Calculated properties

We ran HSE on Cs2NaCdF6 (Fm-3m) (remark: without LO-TO splitting) and found that its highest optical phonon frequency at Γ is 389 cm^-1.
When TiInSeS (R3m) (using the ZrInSeS cell parameters) is calculated with r²SCAN (remark: without LO-TO splitting), the highest optical phonon frequency at Γ is 318 cm^-1.
When AuPS2 (Pm) (biaxially strained by +2% in the (100) plane) is calculated with rVV10 (remark: without LO-TO splitting), the highest optical phonon frequency at Γ is 543 cm^-1.
When Hf2Nb2C3N (Pmmm) is calculated with PET-OMAD-S (machine-learned potential) (remark: without LO-TO splitting), the highest optical phonon frequency at Γ is 683 cm^-1.
We ran GFN1-xTB (tight binding) on 1T-TiS2 (remark: doubtful: it relaxed to a cell whose proportions differ from the given one's by over 8%; without LO-TO splitting) and found that its highest optical phonon frequency at Γ is 312 cm^-1.
When M'-type GdTaO4 (biaxially strained by +2% in the (001) plane) is calculated with GGA-PBEsol (remark: without LO-TO splitting), the highest optical phonon frequency at Γ is 775 cm^-1.
We ran r²SCAN on Na2ThP2 (P-3m1) (uniaxial ε_[0001] = +4.5%, ε_⊥ = 0) (remark: without LO-TO splitting) and found that its highest optical phonon frequency at Γ is 263 cm^-1.
We ran LC-ωPBE on Ba2LaFeO6 (Fm-3m) (remark: not the ground state; without LO-TO splitting) and found that its highest optical phonon frequency at Γ is 764 cm^-1.
We ran r²SCAN on Cs3KAu2AsP (Pm) (remark: without LO-TO splitting) and found that its highest optical phonon frequency at Γ is 290 cm^-1.
When GaAl4P5 (I-4m2) is calculated with PET-OMAD-S (machine-learned potential) (remark: without LO-TO splitting), the highest optical phonon frequency at Γ is 472 cm^-1.
We ran r²SCAN on In2Al5As4P3 (R3m) (remark: without LO-TO splitting) and found that its highest optical phonon frequency at Γ is 444 cm^-1.
When MnPd5 (P-62m) is calculated with SevenNet-0 (machine-learned potential) (remark: not the ground state; without LO-TO splitting), the highest optical phonon frequency at Γ is 173 cm^-1.